{"compound": "Ag4ScSr2YZn4", "space_group": "C2/m", "method": "PBEsol", "elastic Debye temperature [K]": 199.1}
{"compound": "SrAgBi", "space_group": "P-6m2", "method": "r²SCAN", "elastic Debye temperature [K]": 177.3}
{"compound": "AuZn5", "space_group": "P-62m", "method": "PET-MAD-S 1.6 (machine-learned potential)", "elastic Debye temperature [K]": 258.0}
{"compound": "Ge4Li4Y3", "space_group": "Immm", "system": "on the lattice of Y3Cu4Ge4", "method": "PBEsol", "elastic Debye temperature [K]": 442.2}
{"compound": "V2Ga", "space_group": "Cmcm", "method": "LDA", "elastic Debye temperature [K]": 485.6}
{"compound": "Co3NP", "space_group": "Cmcm", "method": "PBEsol", "elastic Debye temperature [K]": 581.2}
{"compound": "GaHg2RbTe4", "space_group": "I222", "system": "on the lattice of RbHg2InTe4", "method": "r²SCAN", "elastic Debye temperature [K]": 110.5}
{"compound": "Hf2MoPt", "space_group": "P4/mmm", "method": "optB88-vdW", "elastic Debye temperature [K]": 267.6}
{"compound": "MnRh2Cd4", "space_group": "P4/mmm", "system": "on the lattice of MnRh2Ga4", "method": "PBEsol", "elastic Debye temperature [K]": 301.3}
{"compound": "TaNi2B4", "space_group": "Immm", "method": "PBEsol", "elastic Debye temperature [K]": 630.6}
{"compound": "Ir3Pd", "space_group": "Pmmn", "system": "on the lattice of Co3Pd", "method": "PBEsol", "elastic Debye temperature [K]": 483.5}
{"compound": "GaAlBSb3", "space_group": "Cm", "method": "PET-OMAD-S (machine-learned potential)", "elastic Debye temperature [K]": 284.6}
{"compound": "B2In2Ru3", "space_group": "Cmmm", "method": "r²SCAN", "elastic Debye temperature [K]": 355.6}
{"compound": "Ba2O4Sn", "space_group": "Fddd", "method": "SG4", "elastic Debye temperature [K]": 236.2}
{"compound": "Al8IrPt4Rh", "space_group": "P2/m", "method": "PBEsol", "elastic Debye temperature [K]": 405.4}
{"compound": "AgCdPS4", "space_group": "I-4", "method": "r²SCAN", "elastic Debye temperature [K]": 194.5}
{"compound": "bct Sn", "space_group": "I4/mmm", "lab value": "Sn (phase not stated): Debye temperature = 195 K (0 K, calorimetric, low-temperature limit)", "method": "LDA", "elastic Debye temperature [K]": 141.0}
{"compound": "Cl5Na4Tl", "space_group": "Immm", "method": "vdW-DF-cx", "elastic Debye temperature [K]": 225.1}
{"compound": "ordered Mg0.75Hg0.25Se", "space_group": "Pmm2", "system": "on the lattice of Cd3HgSe4", "method": "PBEsol", "elastic Debye temperature [K]": 209.7}
{"compound": "IrTa", "space_group": "Pnma", "method": "PBEsol", "elastic Debye temperature [K]": 297.0}
{"compound": "Al2Ge2O7", "space_group": "C2/m", "system": "at 9 GPa", "method": "r²SCAN", "elastic Debye temperature [K]": 667.0}
{"compound": "Hf2InTe4", "space_group": "P2/m", "method": "HSE06", "elastic Debye temperature [K]": 161.7}
{"compound": "MgCuSe2", "space_group": "P-6m2", "method": "PBEsol", "elastic Debye temperature [K]": 209.9}
{"compound": "CaLa3Se4", "space_group": "Cmmm", "method": "optB88-vdW", "elastic Debye temperature [K]": 261.1}